DFT results

At the DFT (r2SCAN) level, Zn2P4O12·8H2O (space group P-1) shows a dNN(H–O) of 0.97 Å, a dNN(P–O) of 1.47 Å and a dNN(Zn–O) of 2.01 Å.
At the DFT (r2SCAN) level, W2CoNi6 (space group C2/m) shows a dNN(W–Ni) of 2.48 Å, a dNN(W–Co) of 2.49 Å and a NN Ni–Ni separation of 2.51 Å.
At the r2SCAN+rVV10 level, Sn4PdS3 (space group Pm) shows a dNN(Sn–S) of 2.57 Å and a dNN(Pd–Sn) of 2.68 Å.
According to DFT (r2SCAN), Nb5Ga3 (space group I4/mcm) has a NN Ga–Ga separation of 2.55 Å and a dNN(Nb–Ga) of 2.65 Å.
According to r2SCAN+rVV10, C20H15ClN2O (space group P-1) has a dNN(H–N) of 1.02 Å, a dNN(C–H) of 1.08 Å, a dNN(C–O) of 1.22 Å, a dNN(C–N) of 1.35 Å, a NN C–C separation of 1.37 Å and a dNN(H–Cl) of 1.98 Å.
At the DFT (r2SCAN) level, MoNd2N4 (space group Fddd) shows a dNN(Mo–N) of 1.86 Å and a dNN(Nd–N) of 2.44 Å.
At the DFT (r2SCAN) level, Al3MnHf3Si2 (space group P-62m) shows a dNN(Mn–Al) of 2.51 Å, a dNN(Al–Si) of 2.56 Å and a dNN(Hf–Mn) of 2.71 Å.
At the r2SCAN+U level, MoScSr2O6 (space group P-1) shows a dNN(Mo–O) of 1.91 Å, a dNN(Sc–O) of 2.08 Å and a dNN(Sr–O) of 2.56 Å.
According to r2SCAN+U, Cr2Ga3Y3O12 (space group Ia-3d) has a dNN(Ga–O) of 1.84 Å, a dNN(Cr–O) of 2.00 Å and a dNN(Y–O) of 2.34 Å.
At the r2SCAN+rVV10 level, Sr8As5H (space group I-4) shows a dNN(Sr–As) of 3.05 Å and a dNN(Sr–H) of 3.10 Å.
At the DFT (r2SCAN) level, ScSmGe2O7 (space group C2) shows a dNN(Ge–O) of 1.74 Å, a dNN(Sc–O) of 2.07 Å and a dNN(Sm–O) of 2.28 Å.
At the DFT (r2SCAN) level, CsCl-type CsF (space group Pm-3m) shows a dNN(Cs–F) of 3.15 Å.
According to DFT (r2SCAN), Ir2W (space group Cmcm) has a NN Ir–Ir separation of 2.70 Å and a dNN(W–Ir) of 2.72 Å.
At the DFT (r2SCAN) level, Sn4Au3PdLa2 (space group P-4m2) shows a dNN(Au–Sn) of 2.65 Å, a dNN(Pd–Sn) of 2.70 Å and a dNN(La–Pd) of 3.50 Å.
At the r2SCAN+rVV10 level, Mo2SBr2 (space group Cmcm) shows a dNN(Mo–S) of 2.40 Å and a dNN(Mo–Br) of 2.63 Å.
According to DFT (r2SCAN), Au9Ag2Ca (space group R-3m) has a NN Au–Au separation of 2.72 Å, a dNN(Ag–Au) of 3.03 Å and a dNN(Ca–Au) of 3.18 Å.
According to DFT (r2SCAN), Sn4AuRb3 (space group Pmmn) has a dNN(Au–Sn) of 2.80 Å and a dNN(Rb–Au) of 3.54 Å.
According to DFT (r2SCAN), Pd4Mg2La3 (space group C2/m) has a dNN(Mg–Pd) of 2.68 Å and a dNN(La–Pd) of 2.93 Å.
According to DFT (r2SCAN), TiZrSbAs (space group P-6m2) has a dNN(Ti–As) of 2.56 Å, a dNN(Zr–As) of 2.68 Å, a dNN(Ti–Sb) of 2.84 Å and a dNN(Zr–Sb) of 2.95 Å.
According to DFT (r2SCAN), Sn4CuRh2 (space group R-3m) has a dNN(Rh–Cu) of 2.61 Å and a dNN(Rh–Sn) of 2.65 Å.
According to r2SCAN+U, SrPb2NpO6 (space group R3) has a dNN(Np–O) of 2.07 Å, a dNN(Sr–O) of 2.43 Å and a dNN(Pb–O) of 2.53 Å.
According to DFT (r2SCAN), Ru5Sc6 (space group Immm) has a dNN(Sc–Ru) of 2.71 Å.
According to DFT (r2SCAN), AgMgY3 (space group Cmcm) has a dNN(Y–Ag) of 3.17 Å and a dNN(Y–Mg) of 3.19 Å.
According to DFT (r2SCAN), Al2Bi2Cs2O7 (space group P-3m1) has a dNN(Al–O) of 1.73 Å, a dNN(Bi–O) of 2.06 Å and a dNN(Cs–O) of 3.17 Å.